Calculations on cubic HoHg(100)/cubic copper(100), coincidence cell 3 with r2SCAN+rVV10 yield a work of separation of 3.27 J m⁻², a shortest distance across the interface of 2.88 Å and a work function of HoHg minus that of Cu of -1.18 eV.

Calculations on cubic BaMoO$_{3}$(100)/cubic palladium(100) with r2SCAN+rVV10 yield a work of separation of 2.23 J m⁻², a shortest distance across the interface of 2.23 Å and a work function of BaMoO$_{3}$ minus that of Pd of -2.19 eV.

Calculations on Cmcm BaZnOS(010) on F-43m InP(110), fit 2 with r2SCAN+rVV10 yield a work of separation of 0.445 J m⁻², a shortest distance across the interface of 2.19 Å and a potential step due to the interface dipole of -0.765 eV.

Calculations on hexagonal ruthenium(10$\bar{1}$0)/cubic copper(111) with r2SCAN+rVV10 yield a work of separation of 3.90 J m⁻², a shortest distance across the interface of 2.39 Å and a work function of Ru minus that of Cu of -0.0969 eV.

Calculations on copper(111) bonded to N-ended ditantalum nitride (11$\bar{2}$1) (ε-Fe2N structure) with r2SCAN+rVV10 yield a work of separation of 2.27 J m⁻², an interfacial work of adhesion (bounded above by 2γ of the metal) of 2.27 J m⁻², an equilibrium wetting angle θ$_{eq}$ of 77.0 deg and an interfacial distance of 1.51 Å.

With r2SCAN+rVV10, we obtain for cubic SiGe(110)/cubic rubidium iodide (100) a work of separation of 0.238 J m⁻², a shortest distance across the interface of 2.65 Å and a potential step due to the interface dipole of 0.979 eV.

With r2SCAN+rVV10, we obtain for orthorhombic bismuth oxysulfide (011)/tetragonal lanthanum copper oxyselenide (102) a work of separation of 0.723 J m⁻², a shortest distance across the interface of 2.19 Å and a potential step due to the interface dipole of -0.508 eV.

With r2SCAN+rVV10, we obtain for cubic lead sulfide (100)/tetragonal strontium hydride bromide (001) a work of separation of 0.338 J m⁻², a shortest distance across the interface of 3.20 Å and a potential step due to the interface dipole of -0.0330 eV.

Calculations on cubic zinc sulfide (110)/orthorhombic tin sesquisulfide (101) with r2SCAN+rVV10 yield a work of separation of 0.222 J m⁻², a shortest distance across the interface of 2.83 Å and a potential step due to the interface dipole of 0.644 eV.

Calculations on cubic terbium monotelluride (100)/cubic manganese(II) oxide (100) with r2SCAN+rVV10 (remark: this method failed a lab check: work of separation) yield a work of separation of 0.941 J m⁻².

With r2SCAN+rVV10, we obtain for hexagonal LaZn$_{5}$(10$\bar{1}$0)/orthorhombic lanthanum scandate (100) (remark: this method failed a lab check: work of separation) a work of separation of 1.80 J m⁻².

Calculations on Pm-3m BaZrO3(100) on Fm-3m GeTe(100), fit 3 with r2SCAN+rVV10 yield a work of separation of 0.653 J m⁻², a shortest distance across the interface of 1.81 Å and a potential step due to the interface dipole of -1.99 eV.

Calculations on hexagonal tungsten diselenide (0001)/orthorhombic Ca$_{3}$SiO(110) with r2SCAN+rVV10 yield a work of separation of 0.578 J m⁻², a shortest distance across the interface of 2.61 Å and a potential step due to the interface dipole of 1.51 eV.

Calculations on cubic titanium nitride (100)/cubic cesium lead fluoride (100) with r2SCAN+rVV10 (remark: this method failed a lab check: work of separation) yield a work of separation of 0.558 J m⁻².

With r2SCAN+rVV10, we obtain for cubic tantalum carbide (100)/orthorhombic SrSi$_{6}$N$_{8}$(100) (remark: this method failed a lab check: work of separation) a work of separation of 1.76 J m⁻².

With r2SCAN+rVV10, we obtain for cubic RbHgF$_{3}$(110)/rhombohedral cadmium cyanamide (01$\bar{1}$2) a work of separation of 0.856 J m⁻², a shortest distance across the interface of 2.17 Å and a potential step due to the interface dipole of 0.409 eV.